DFT results

Task: estimate the PET-OMat-S (machine-learned potential) result for Co2 Fe1 Hf3 [P4/mmm, no. 123].
Answer: lowest optical phonon at the zone centre (negative if imaginary) 63.77 cm⁻¹

Task: estimate the DFT-r2SCAN result for In1 Pd2 Sr1 [Pmma, no. 51] (under biaxial strain of +2% in the (001) plane, other dimensions fixed).
Answer: mean distance to the nearest neighbour 2.805 Å, shortest distance from Pd to its first shell of neighbours 2.691 Å and longest distance from Pd to its first shell of neighbours 3.502 Å

Q: What does HSEsol give for Al5 Ru1 U1 [P4/mmm, no. 123] (remark: not the ground state)?
A: The magnetic moment is 0.3 μB/atom.

Task: estimate the DD-RSH-CAM result for C1 S2 [P42/mnm, no. 136].
Answer: theoretical band gap 5.9 eV

Q: What does HSE06+D3 give for As4 S5 [P21/m, no. 11]?
A: The theoretical band gap is 2.8 eV.

Task: estimate the DFT-PBEsol result for Ga1 Ge1 In2 La6 [F222, no. 22].
Answer: density of states within about 0.2 eV of the Fermi level 0.755 states/eV per atom

Task: estimate the PET-OMAD-S (machine-learned potential) result for C3 Ta2 V2 [R3m, no. 160] (remark: without LO-TO splitting).
Answer: highest zone-center phonon 713 cm-1

Q: What does SevenNet-l3i5 (machine-learned potential) give for Ba3 Sn4 Zn2 [C2/m, no. 12] (ε_biax = +2% in the (001) plane)?
A: The energy relative to the unstrained cell is 4.491 meV/atom and the mean in-plane stress, positive in tension is 1.041 GPa.

Task: estimate the DFT-r2SCAN result for Ga1 In2 S1 [Cmcm, no. 63] (ε_biax = -3% in the (010) plane).
Answer: density of states within about 0.2 eV of the Fermi level 0.315 states/eV per atom and mean in-plane stress, positive in tension -2.408 GPa

Q: What does DFT (LDA) give for H2 O1 Se1 [Pca21, no. 29] (remark: doubtful: it relaxed to a cell whose proportions differ from the given one's by over 8%)?
A: The volume is 11 Å³/atom.

Q: What does TASK give for Cd5Hg2Se7 [R3m]?
A: The theoretical band gap is 0.9 eV.

Task: estimate the MS-PBEl result for Al5 Mn3 [Cmmm, no. 65] (remark: doubtful: it includes the strain energy of another functional's geometry).
Answer: formation energy -0.2 eV/atom

Q: What does DFT-HSE06 give for CaSc2SiO6 [Cc]?
A: The formation energy is -3.4 eV/atom.

Task: estimate the vdW-DF3-opt2 result for Cu1 Rh1 Ti6 [I4/mmm, no. 139].
Answer: density of states within about 0.4 eV of the Fermi level 1.062 states/eV per atom

Task: estimate the optPBE-vdW result for Cs4 Pd2 Se1 Te3 [C2/m, no. 12] (Cm ordering, 0% unlike pairs).
Answer: electron effective mass 0.71 m_e

Task: estimate the GW (G0W0 from PBEsol) result for S1 Se1 Zn2 [Pmc21, no. 26].
Answer: theoretical smallest direct gap 2.663 eV and median energy of the optical transitions 6.836 eV